DFT results

bare GaAs(110), surface As atom (bonded to 3 Ga, and to Ga of the adsorbate; 0.1 Å below the adsorbate-free surface's top heavy atom) beside intact adsorbed GaMe3, coverage 0.74 per nm²
functional: r2SCAN ΔSCF on r2SCAN+rVV10 geometries
remark: its lab check passed, but had no case like this; at best metastable, as a reacted form is lower
core-level As 3d5/2 binding-energy shift (relative to the substrate's own line): 0.01 eV
initial-state part of the As 3d5/2 shift (relative to the substrate's own line): -0.11 eV
final-state (screening) part of the As 3d5/2 shift (relative to the substrate's own line): 0.12 eV